DFT results

Within r2SCAN on r2SCAN+rVV10 geometries, a freestanding (-111)-oriented monoclinic Hf0.5Zr0.5O2 (P21/c) thin film with a thickness of 6 cation layers (Hf/Zr alternating planes, non-passivated, 1 Ca_Hf and 1 V_O in each 44 Å² cell, dopants placed in the outermost cation layer) (remark: not checked against measurements) is found to have a Ca solution energy with rock-salt CaO as the Ca source and monoclinic HfO2 as the sink of -0.612 eV per Ca and a ΔE_vac(doped) − ΔE_vac(undoped) with ΔE_vac taken as dopant-side face minus far face of -0.84 eV.
The band of the antisymmetric C-H stretch of CH3 bonded to Si (6 modes per cell) at the reacting site after the step O-H* + SiMe3(NMe2) → O-SiMe3* + HNMe2 on Ge(100)-(2×1) with coadsorbed OH and H (one pair per dimer, all OH along one edge of the dimer row) (lateral cell size 1.3 nm²) was studied in rev-vdW-DF2 (remark: not checked against measurements; the product may have lower forms), where its per-cell infrared absorption intensity for light polarized normal to the surface equals 18 km/mol.
Within PBE0-D3(BJ), the gas-phase reaction HfH4 + NH3 → HfH3(NH2) + H2 (remark: not checked against measurements) is found to have an entropy of reaction, ΔS_rxn (T = 298 K, P = 1 bar) of 0 J/(mol K).
Within DFT (r2SCAN), ordered Cu-for-Ti substitution (1 per 8 Ti sites) in TiN [No. 225] (R3m Ti7CuN8 cell, zero net charge, [100] tensile loading, transverse and shear stresses relaxed) (remark: the cell distorts with no load, and only one orientation of that was followed) is found to have a transverse strain along [011] at 9.4% tensile strain of -1.9 % and a transverse strain along [011] at 10% tensile strain of -2.0 %.
Within hybrid DFT (HSE06), the point defect Pb_Ga in monoclinic Ga2O3 (charge 0, spin 1/2, on the Ga site with 6 O at a mean 2.00 Å, about Cs symmetry, nucleus: Pb with 6 O at 2.19 to 2.35 Å, part of the defect and with the most spin) (remark: this charge is never the stable one) is found to have a net unpaired spin inside the atomic Voronoi polyhedron of 0.298 electrons, a spin-up minus spin-down s occupation in the atom's PAW sphere of 0.326 electrons, a p-orbital spin population in the atom's PAW sphere of -0.021 electrons and a Nd↑ − Nd↓ in the atom's PAW sphere of 0.001 electrons.
Within DFT (r2SCAN), an O atom (bonded to 2 In and 2 Zn; 3.34 Å from the defect) at an O vacancy (charge 0; the missing O was bonded to 2 In and 1 Zn; nearest metals Zn at 1.6 Å, In at 1.7 Å, In at 1.8 Å, In at 3.3 Å and Zn at 3.6 Å) in amorphous In-Zn oxide (In:Zn = 1:2) (remark: such values missed their lab check; a learned potential made the glass) is found to have an oxygen-17 quadrupolar coupling C_Q of 1.66 MHz and an asymmetry ηQ of the quadrupole coupling tensor of 0.89.
Within DFT (r2SCAN), an In dangling bond (backed by two P and one O) with Ge in place of the In near the interface of Al2O3 on In-terminated InP(001) (InP side, 0.4 Å from interface 1, i.e. the upper (001) face of InP with cation termination meeting Al2O3) (remark: one site in one model; includes a wider rearrangement of the stack; not checked against measurements) is found to have a passivation reaction energy (negative if exothermic) exchanging atoms with Ge and tetragonal In (Fermi level at mid-gap of InP) of 0.78 eV.
The point defect Ge_Cd in zinc blende CdTe (total magnetic moment 1 μB for q = +1 and 0 μB for q = 0) was studied in DD-r2SCAN (remark: such values missed their lab check), where its vertical emission energy for radiative capture of an electron by the defect in charge state +1 equals 0.64 eV, its vertical optical transition energy for electron ionization at q = 0 equals 1.23 eV, its Eem for hole capture at q = 0 (vertical, if radiative) equals 0.57 eV and its vertical valence-band-to-defect transition energy, initial charge +1 equals 1.16 eV.
Within hybrid DFT (HSE06), the Al_Hf–N_O center in ordered Hf0.5Zr0.5O2 [No. 7] (polar orthorhombic phase, Hf and Zr in alternate (001) planes, charge +1, spin 1/2, on the O site with 2 Hf and 1 Zr at a mean 2.11 Å, about C1 symmetry, nucleus: Al with 4 O at 1.81 to 2.00 Å and 1 N at 1.93 Å, part of the defect, 1.93 Å from the atom with the most spin) (remark: the isotropic part lacks core polarization) is found to have an isotropic ²⁷Al HFCC of -33.4 MHz and an axial part b of the aluminum-27 hyperfine interaction (A∥ = A_iso + 2b) of 0.71 MHz.
The 11 O atoms (those within 4 Å of the defect) at an O vacancy (charge +2; the missing O was bonded to 1 In and 2 Ga; nearest metals In at 2.4 Å, Ga at 2.9 Å, In at 3.3 Å, Ga at 3.4 Å and Ga at 3.5 Å) in non-crystalline In-Ga oxide of metal composition In:Ga = 1:1 was studied in DFT (r2SCAN) (remark: not checked against measurements; a learned potential made the glass; includes a lasting rearrangement of the glass; without the cell's charged background, about 0.2 eV higher per unit of positive charge), where its mean O 1s ΔBE (initial state, same atoms, defective minus defect-free) equals 0.02 eV.
Within RPBE on r2SCAN+rVV10 geometries, the Ru/o-HfO2/Ru stack in short circuit ((111)-oriented Pca2_1 film, (0001)-oriented metal) (6 cation planes thick, hcp Ru strained to fit the film, abrupt single-domain model, polarization counted from cubic fluorite, with 1/2 H added for each outermost cation at its top interface, polarized away from the top interface) (remark: not checked against measurements) is found to have a through-thickness electric field in the film (positive along P, negative against it) of 0.4 MV/cm.
the aqueous cleavage of the Si-Si bond of SiH2(OH)-SiH3 (a cluster model of silicon) by acid hydrolysis with H3O⁺ (3 further explicit waters, etchant at 1 mol/L, an alternative to the lowest path found, associative path) was studied in PBE0-D3(BJ)/SMD//B3LYP-D4 (remark: this method missed its lab check; probably too high, as the hydronium must stay beside the bond), where its Gibbs free energy barrier at 25 °C (largest rise from the reactants or any preceding minimum) equals 154.0 kJ mol⁻¹.